rev-vdW-DF2 run on monoclinic ZnCdHgS₃ (space group Cc) finished: electron band mass = 0.09 m0
r²SCAN run on rhombohedral YLuO₃ (space group R3c) finished: electron band mass = 0.47 m0
r²SCAN run on monoclinic AgAs₂ (space group P2₁/c) finished: electron band mass = 0.20 m0
optB88-vdW run on Hf4TiSSe9 (space group Cm) (remark: doubtful: the gap is so narrow that the bands may be inverted) finished: electron band mass = 0.54 m0